compound  symmetry  case  method  formation energy ΔEf with the Fermi level at the center of the bandgap [eV]
KS₅Ta  P2₁/c  P on the S site, 4e site, x = 0.45, y = 0.08, z = 0.05, in the growth limit that most favours the defect  r²SCAN with HSE06 band edges  2.36